According to GGA-PBEsol, one adsorbed molybdenum atom at a step with a triangular microfacet (B type) on the (0001) surface of osmium has an energy at the lower step edge relative to the terrace of -0.776 eV.
At the B3LYP-D4/C-PCM level, the first intermediate in the aqueous cleavage of the Si-Ge bond of SiH(GeH3)(OH)-GeH3 (a cluster model of SiGe) by NH2O⁻ (3 further explicit waters, etchant at 1 mol/L, associative path; at this point: adduct) shows a d(Si–Ge) for the bond to the leaving group of 2.410 Å.
According to rev-vdW-DF2//r2SCAN+rVV10, the reaction 1/2 F2(g) → F(surface) on initially bare ZrN(100), after adsorbing 1.2 F per nm² (0.84 nm² cell) (remark: not checked against measurements) has an integral reaction energy at this coverage, averaged from zero coverage of -4.92 eV.
According to PBEsol on HSE06 geometries, a nearest-neighbor Hf_{Al}–B_{Al} pair in 2H-AlN (charge 0, spin 1/2, about C1 symmetry, nucleus: Al with 4 N at 1.88 to 1.95 Å, 2.87 Å from the atom with the most spin) (remark: the sign means little, as η is near 1) has a ²⁷Al quadrupolar coupling constant of 3.93 MHz.
According to HISS + transition-state theory with a kT/h prefactor, an N dangling bond (backed by two Si) near the interface of Si3N4 on GaN(1-100) (3.1 Å into the amorphous Si3N4 from interface 1, total charge 0, reaction: N• + H2 → N-H + H) (remark: one path at one site in one model; not checked against measurements) has a log10 of the zero-point-energy-corrected forward reaction frequency in Hz (s⁻¹) at 125 °C of 9.9, a log10 of the zero-point-energy-corrected forward reaction frequency in Hz (s⁻¹) at 400 °C of 11.4, a log10(k_rev/s⁻¹) with zero-point energy correction at 125 °C of 1.8 and a log10(k_rev/s⁻¹) with zero-point energy correction at 400 °C of 6.6.
At the harmonic transition-state theory on r2SCAN+rVV10//rev-vdW-DF2 level, the reaction SiH2Cl2* → SiH2Cl* + Cl* on Si-terminated NbSi2(10-12) precovered with 9.1 Cl per nm² (1.53 nm² cell) (remark: the same calculation in rev-vdW-DF2 missed its lab check on clean surfaces' barriers; the surface itself rearranges; the layer rearranges into a higher form than its reference, and a lower one may exist; an adsorbed state may be short-lived; the layer has a lower arrangement that the search missed; counts from the reactant's rearranged layer; the top may be too high, as its layer is in a higher form than the reactant's; the search may have missed a lower arrangement of the layer; may include a further rebuilding of the surface; only an estimate, as no saddle converged) shows a log10 of the reverse rate constant in s⁻¹ at 300 °C, per site at unit coverages of -5.0.
At the TASK on r2SCAN geometries level, InAlP2 (P-4m2) with C on 3.12% of the In sites (3.4×10²⁰ cm⁻³) (ordered alloy, periodic array of neutral dopants, at the undoped r2SCAN lattice, site symmetry m, no spin-orbit coupling) (remark: not checked against measurements; another form is close in energy, and other methods may prefer it) shows a calculated centroid of the second-lowest majority-spin impurity band in the band gap, measured from the valence band maximum of 2.18 eV, a calculated E − EV at the bottom of the second-lowest majority-spin in-gap impurity band of 1.93 eV, a calculated second-lowest majority-spin in-gap impurity band, top above E_VBM of 2.35 eV, an occupancy of the second-lowest majority-spin band of impurity states in the forbidden gap of 0.0 %, a fraction on the carbon atom of the second-lowest majority-spin impurity band in the gap of 15 % and a neighbor-atom character around C of the second-lowest in-gap impurity band in the majority-spin channel of 32 %.
At the RPBE//rev-vdW-DF2 level, adsorbed N2H4 on Me-amd-precovered (3.1 nm⁻²) Ru(0001) (1.59 nm² cell, Me-amd: N,N'-dimethylacetamidinate) (remark: the same calculation in rev-vdW-DF2 missed its lab check on clean surfaces) shows a ΔE_ads (negative for stable adsorption) of 0.62 eV.